{"formula": "Cu3GeMg2", "sg": "P6_3/mmc", "case": "Cd_Mg center, 1-in-12 replacement", "xc": "r2SCAN", "density of states within about 0.4 eV of the Fermi energy [states/eV per atom]": 0.200}
{"formula": "Ba8IrSr6", "sg": "R-3", "case": "K_Ba center (12-fold site), 1-in-16 replacement", "xc": "HSE06", "density of states within about 0.4 eV of the Fermi energy [states/eV per atom]": 1.012}
{"formula": "BiC4Y8", "sg": "C2/m", "case": "V_C^0 center (site 2 of 2), 26-atom supercell", "xc": "r2SCAN+SOC", "density of states within about 0.4 eV of the Fermi energy [states/eV per atom]": 0.780}
{"formula": "Hf2ZrN2", "sg": "R3m", "case": "O substituting for N (site 1 of 2), 1 in 14", "xc": "PBEsol", "density of states within about 0.4 eV of the Fermi energy [states/eV per atom]": 0.584}
{"formula": "AgPd9Sn2", "sg": "P4/mmm", "case": "C_i^0 center, 24-atom supercell", "xc": "r2SCAN", "density of states within about 0.4 eV of the Fermi energy [states/eV per atom]": 0.483}
{"formula": "FeGeScSiZr", "sg": "Cm", "xc": "r2SCAN+rVV10", "density of states within about 0.4 eV of the Fermi energy [states/eV per atom]": 0.627, "alloy formation enthalpy from the C2/m parent compounds ScZrFeGe2 and ScZrFeSi2 [meV per atom]": 0.013}
{"formula": "NTi4", "sg": "Cmmm", "xc": "PBEsol", "density of states within about 0.4 eV of the Fermi energy [states/eV per atom]": 0.901}
{"formula": "Ga2InMg9", "sg": "P4/mmm", "case": "Ge_Ga center, with 25% germanium", "xc": "HSE06", "density of states within about 0.4 eV of the Fermi energy [states/eV per atom]": 0.338}
{"formula": "In6Ni", "sg": "P4/mmm", "case": "Al_In center (site 3 of 3), 1-in-24 replacement", "xc": "r2SCAN+SOC", "density of states within about 0.4 eV of the Fermi energy [states/eV per atom]": 0.477}
{"formula": "C5Sc8", "sg": "C2/m", "case": "Zr_Sc center (site 2 of 3), 1-in-16 replacement", "xc": "r2SCAN+SOC", "density of states within about 0.4 eV of the Fermi energy [states/eV per atom]": 0.563}
{"formula": "Hf3Se6Te2Zr", "sg": "P2/m", "case": "Se_i^0 center, 24-atom supercell", "xc": "rev-vdW-DF2", "density of states within about 0.4 eV of the Fermi energy [states/eV per atom]": 0.131}
{"formula": "GePtTa", "sg": "P2_1/m", "xc": "HSE06", "density of states within about 0.4 eV of the Fermi energy [states/eV per atom]": 0.266, "isotropic shear modulus μ (Hill approximation) [GPa]": 84.71, "Young's modulus (Voigt–Reuss–Hill average) [GPa]": 223.0, "polycrystalline Poisson's ratio ν (Hill average)": 0.316, "longitudinal sound speed in the polycrystalline material [km s⁻¹]": 4.513, "transverse wave speed c_T in a polycrystalline solid [km s⁻¹]": 2.341}
{"formula": "Y2PdGa7", "sg": "P4mm", "case": "neutral Ga vacancy (site 1 of 5), 30-atom cell", "xc": "r2SCAN+D3(BJ)-ATM", "density of states within about 0.4 eV of the Fermi energy [states/eV per atom]": 0.312}
{"formula": "GaNb4S8", "sg": "F-43m", "case": "V_S^0 center (4-fold site), 26-atom supercell", "xc": "r2SCAN", "density of states within about 0.4 eV of the Fermi energy [states/eV per atom]": 0.386}
{"formula": "AsNi2Y5", "sg": "Fmmm", "xc": "r2SCAN+rVV10", "density of states within about 0.4 eV of the Fermi energy [states/eV per atom]": 0.815}
{"formula": "CaAlF6", "sg": "Fm-3m", "xc": "LDA", "density of states within about 0.4 eV of the Fermi energy [states/eV per atom]": 1.040}